IrPt₁₁Ag₄ (space group Ama2, orthorhombic) (far pair) was studied in TM, where its density of states within about 0.4 eV of the Fermi level equals 0.872 states/eV per atom. MnPd₅Bi (space group P4/mmm, tetragonal) was studied in DFT-PBEsol, where its density of states within about 0.4 eV of the Fermi level equals 0.494 states/eV per atom, its spin polarisation near the Fermi level equals 22.30 % and its largest spin moment on one atom equals 3.958 μB. Within DFT (LDA), Cu₄GaTe₅ (space group Cm, monoclinic) is found to have a density of states within about 0.4 eV of the Fermi level of 0.529 states/eV per atom. HfNb₂WSi₂ (space group Fmm2, orthorhombic) was studied in SCAN+rVV10, where its density of states within about 0.4 eV of the Fermi level equals 0.606 states/eV per atom. Within rVV10, Cl substituting for S (site 5 of 5) in Sn4S5SeTe2 (space group Pm) (1 in 10) is found to have a density of states within about 0.4 eV of the Fermi level of 0.357 states/eV per atom. Within rVV10, Te(S) (next to 2 Sn and 1 Ta) in TaSn₃S₄Se₄ (space group P2/m, monoclinic) (1 in 8) is found to have a density of states within about 0.4 eV of the Fermi level of 0.227 states/eV per atom. In(Ir)⁰ in Y₅Ir₂In₄ (space group Pbam, orthorhombic) (44-atom cell) was studied in vdW-DF2, where its density of states within about 0.4 eV of the Fermi level equals 0.593 states/eV per atom. Within BEEF-vdW, Pd(Ta) in θ-TaN (space group P-6m2, hexagonal) (5.56% Pd) is found to have a density of states within about 0.4 eV of the Fermi level of 0.144 states/eV per atom. Within r2SCAN+SOC, Ti(Hf) (12-fold site) in Hf₃Ni₇ (space group P-1, triclinic) (8.33% Ti) is found to have a density of states within about 0.4 eV of the Fermi level of 0.653 states/eV per atom. Within DFT (r2SCAN), Al(Zn) (8-fold site) in CaCu₂Zn₉ (space group P6/mmm, hexagonal) (1 in 27) is found to have a density of states within about 0.4 eV of the Fermi level of 0.228 states/eV per atom. Within DFT-PBEsol, Pt(Rh) (next to 8 Al and 6 Ni) in RhNiAl₂ (space group P4/mmm, tetragonal) (16.7% Pt) is found to have a density of states within about 0.4 eV of the Fermi level of 0.518 states/eV per atom. Nb(Sc) in Sc₂Zn₃In₃ (space group Pmmm, orthorhombic) (12.5% Nb) was studied in HSEsol, where its density of states within about 0.4 eV of the Fermi level equals 0.326 states/eV per atom. Si(Sb) in Pd₂InSb (space group P-6m2, hexagonal) (1 in 8) was studied in hybrid DFT (HSE06), where its density of states within about 0.4 eV of the Fermi level equals 0.402 states/eV per atom. Within TM, Ti2Nb4Ni9 (space group Cm) is found to have a density of states within about 0.4 eV of the Fermi level of 0.968 states/eV per atom. Sc₂Pd₃Al (space group P-3m1, trigonal) was studied in DFT-PBEsol, where its density of states within about 0.4 eV of the Fermi level equals 0.562 states/eV per atom. V(Mg)⁰ (site 2 of 5) in Mg₁₂PdIn₃ (space group P4/mmm, tetragonal) (32-atom cell) was studied in rMS-RPBEl, where its density of states within about 0.4 eV of the Fermi level equals 0.414 states/eV per atom. Within hybrid DFT (HSE06), TiTaNbRu₃ (space group P4mm, tetragonal) is found to have a density of states within about 0.4 eV of the Fermi level of 0.535 states/eV per atom. Sn substituting for Al in L12 TiAl3 (space group Pm-3m) (1 in 24) was studied in DFT (LDA), where its density of states within about 0.4 eV of the Fermi level equals 0.575 states/eV per atom. V(Zr)⁰ in ZrNb₂Al (space group P4/mmm, tetragonal) (32-atom cell) was studied in DFT (r2SCAN), where its density of states within about 0.4 eV of the Fermi level equals 0.908 states/eV per atom. Sb(Bi) in Ga₂SnBi₂ (space group I4/mmm, tetragonal) (1 in 10) was studied in DFT (LDA), where its density of states within about 0.4 eV of the Fermi level equals 0.535 states/eV per atom. A neutral La-on-Ga antisite (next to 7 Ga, 1 La and 6 Zn) in LaZn5Ga7 (space group C2) (26-atom cell) was studied in DFT-PBEsol, where its density of states within about 0.4 eV of the Fermi level equals 0.388 states/eV per atom. Within DFT-PBEsol, W(Ti) in ordered TiIn₀.₅Ga₀.₅ (space group P4/mmm, tetragonal) (1 in 16) is found to have a density of states within about 0.4 eV of the Fermi level of 0.700 states/eV per atom. Within DFT (r2SCAN), V(Se)⁰ (site 3 of 4) in TaSn₂S₂Se₄ (space group P3m1, trigonal) (36-atom cell) is found to have a density of states within about 0.4 eV of the Fermi level of 0.265 states/eV per atom. Within DFT (LDA), Hf₃GaN₂ (space group P6₃/mmc, hexagonal) is found to have a density of states within about 0.4 eV of the Fermi level of 0.370 states/eV per atom. Within DFT-PBEsol, Ni(Fe) in TiMnFe₂Ir₂Al₂ (space group P-4m2, tetragonal) (1 in 8) is found to have a density of states within about 0.4 eV of the Fermi level of 0.511 states/eV per atom, a spin polarisation near the Fermi level of 61.66 %, a net spin moment of the cell of 14.03 μB and a largest spin moment on one atom of 2.910 μB. CaRuBi₂O₈ (space group P2/m, monoclinic) was studied in rVV10, where its density of states within about 0.4 eV of the Fermi level equals 0.460 states/eV per atom. Hf₃Ir₂Au₃ (space group P-62m, hexagonal) was studied in r2SCAN+SOC (remark: doubtful), where its density of states within about 0.4 eV of the Fermi level equals 0.452 states/eV per atom. V(Cu)⁰ in NiAgCu₂ (space group P4/mmm, tetragonal) (32-atom cell) was studied in hybrid DFT (HSE06), where its density of states within about 0.4 eV of the Fermi level equals 0.320 states/eV per atom. Pt₂Ag₃ (space group P2/m, monoclinic) was studied in DFT-PBEsol, where its density of states within about 0.4 eV of the Fermi level equals 0.497 states/eV per atom. Within DFT-PBEsol, a neutral Pt vacancy (site 2 of 3) in Pt5Pd3 (space group P4/mmm) (32-atom cell) is found to have a density of states within about 0.4 eV of the Fermi level of 1.493 states/eV per atom. Within DFT-PBEsol, BaGa₃Al₄ (space group P4/mmm, tetragonal) (remark: doubtful) is found to have a density of states within about 0.4 eV of the Fermi level of 0.265 states/eV per atom. Within TASK, Y(Ba) (11-fold site) in Ba₂InTe₄ (space group P2₁/m, monoclinic) (1 in 8) (remark: doubtful: the cells may differ in a second way, such as a distortion that only some of them made, so their differences needn't come from the stated change) is found to have a density of states within about 0.4 eV of the Fermi level of 0.117 states/eV per atom.